First-principles data

tetragonal Nb$_{8}$Sn (I4/mmm)
functional: MS-B86bl
theoretical energy gap: 0.00 eV

tetragonal FePdAl$_{2}$ (P4/mmm), (110)-oriented surface, 8.3 Å slab
functional: BEEF-vdW
remark: doubtful: it includes the strain energy of another functional's geometry
E$_{surf}$: 1.93 J m⁻²

monoclinic Zr$_{2}$VS$_{4}$Te$_{2}$ (Cm)
functional: r²SCAN+D3(BJ)
unit cell dimension a: 14.16 Å
unit-cell parameter b: 3.599 Å
lattice constant c: 9.582 Å
D$_{calc}$: 4.520 g/cm3
average distance from each atom to its closest neighbor: 2.550 Å
lattice angle β of the conventional cell: 111.9 deg

trigonal Mo$_{3}$S$_{5}$Se (P3m1), bismuth incorporated on the molybdenum sublattice (site 2 of 3), 1-in-12 replacement
functional: LDA
remark: doubtful
net spin magnetic moment per cell: 0.000 μB
largest local magnetic moment (spin contribution): 0.000 μB

hexagonal V$_{4}$GaSiN$_{2}$ (P$\bar{6}$m2), indium incorporated on the vanadium sublattice (site 1 of 2), 1-in-16 replacement
functional: GGA-PBEsol
average DOS within approximately ±0.4 eV of the Fermi level: 0.718 states/eV per atom

TaFe2Al (P4/mmm), Si substituting for Al, 1 in 8
functional: r²SCAN+rVV10
substitution energy: 0.14 eV

tetragonal Sc$_{3}$ZnGa$_{2}$ (P4/mmm)
functional: BEEF-vdW
average DOS within approximately ±0.4 eV of the Fermi level: 0.615 states/eV per atom

BaIrAlO6 (P312)
functional: MACE-MPA-0+D3(BJ) (machine-learned potential)
C$_{44}$: 35.05 GPa
VRH Poisson's ratio: 0.326
longitudinal acoustic velocity (polycrystalline average): 4.944 km/s
transverse wave speed c$_{T}$ in a polycrystalline solid: 2.511 km/s
Debye temperature (elastic): 342.7 K